Simulation summary

Task: estimate the r²SCAN+rVV10 result for a single NO molecule on freestanding monolayer h-BN with a pore formed by removing one N atom and its three neighbors and replacing the 6 edge atoms with O (in its physisorption well on the way out).
Answer: N-O bond length in the molecule 1.158 Å, maximum atomic displacement in the sheet 0.04 Å and magnetic moment from the integrated net spin density 1 μB